When a SrTiO3/CaZrO3 superlattice (perovskite structure, (111) orientation) (3 and 1 cation planes in turn, stress-free, space group R3, pseudocubic axes a ≤ b ≤ c) is calculated with PBEsol (remark: not checked against measurements; omits the quantum motion that keeps real SrTiO3 non-polar), the average polar displacement of Ti along a is 0.073 Å, the mean polar displacement Δ_Ti along b is 0.073 Å and the average polar displacement of Ti along c is 0.073 Å.